First-principles data

Q: What does HSE06 give for rubidium potassium palladium bromide (RbKPdBr₄) (space group Pmmm) (sheared by +3.38% between the [001] and [100] axes)?
A: The computed band gap is 2.6 eV.

Q: What does HSEsol+SOC give for the Ni-Au-Cd compound Ni₂AuCd (space group P4/mmm) (+1% axial strain in the [100] direction)?
A: The computed band gap is 0.0 eV.

Task: estimate the r2SCAN+D4 result for ordered Cd₀.₂Mg₀.₈O (space group I-4m2) (sheared by +4.5% between the [001] and [100] axes).
Answer: computed band gap 2.4 eV

Q: What does PBEsol give for copper nickel tin antimonide (Cu₄Ni₂Sn₃Sb₃) (space group R32)?
A: The computed band gap is 0.0 eV.

Task: estimate the r2SCAN+D4 result for Ga₂AlPAs₂ (space group I-4m2) (+3% axial strain in the [100] direction).
Answer: computed band gap 1.5 eV

Q: What does HSE06 give for SnZrSiGeO7 (space group P1)?
A: The computed band gap is 4.2 eV.

Task: estimate the HSE06 result for w-boron nitride (space group P6₃mc).
Answer: computed band gap 6.6 eV
As measured, BN (hexagonal, P63/mmc) has a band gap of 6.0 eV.

Task: estimate the OFR2 result for titanium cobalt silicide (TiCoSi) (space group P-62m) (+2.4% axial strain in the [11-20] direction).
Answer: computed band gap 0.0 eV

Q: What does HSE06 give for barium lanthanum tantalum oxide (Ba₂LaTaO₆) (space group Fm-3m)?
A: The computed band gap is 5.0 eV.

Task: estimate the r2SCAN result for MgAu₂Sr₂O₂Se₂ (space group I4/mmm).
Answer: computed band gap 0.5 eV

Task: estimate the HSE03 result for tantalum molybdenum indium carbide (TaMoInC) (space group P-6m2).
Answer: computed band gap 0.0 eV

Task: estimate the HSE06+D3(BJ) result for Zr₂PtS₃Se₃ (space group P3m1).
Answer: computed band gap 0.5 eV

Q: What does RS-DDH+SOC give for Ca2PbBr6 (space group C2/m) (+2.4% biaxial strain in the (001) plane, other dimensions held)?
A: The computed band gap is 4.6 eV.

Q: What does HSE06 give for LiAg2La3O6 (space group C2/m)?
A: The computed band gap is 4.4 eV.

Task: estimate the CAM-B3LYP result for magnesium cadmium telluride (MgCd₂Te₃) (space group Cmc2₁).
Answer: computed band gap 4.6 eV

Task: estimate the HSE06 result for the Hf-Zn-In compound Hf₃Zn₂In (space group P4/mmm) (+0.5% axial strain in the [001] direction).
Answer: computed band gap 0.0 eV

Task: estimate the HSE06 result for Cd₅SSe₃Te (space group R3m).
Answer: computed band gap 0.8 eV

Q: What does MVS give for Cd3S2Se (space group P-4m2)?
A: The computed band gap is 2.0 eV.

Q: What does HSE06 give for BaCaCuAg (space group Amm2) (on the lattice of BaCaAuAg)?
A: The computed band gap is 0.0 eV.

Q: What does HSE06 give for Al₂CuNiIr₂Ti₂ (space group P-4m2)?
A: The computed band gap is 0.0 eV.

Q: What does HSE06 give for francium rubidium silver telluride (FrRbAg₂Te₂) (space group P-3m1)?
A: The computed band gap is 1.2 eV.

Q: What does r2SCAN give for the Y-Ni-Zn-Al compound Y₃NiZn₂Al₃ (space group P-62m)?
A: The computed band gap is 0.0 eV.

Task: estimate the HISS result for AuNa₄I₂Cl (space group P2/m).
Answer: computed band gap 2.9 eV

Q: What does PBEsol give for Ga₄InAs₂Sb₃ (space group R3m)?
A: The computed band gap is 0.0 eV.